According to MS-B86bl, BaHSeI (space group P6_3mc) has a mean electron effective mass of 0.81 m_e. According to DFT-LDA, La2CoO4 (lanthanum cobalt oxide) (space group Cmce) (remark: doubtful: it includes the strain energy of another functional's geometry) has a formation energy of -2.88 eV/atom.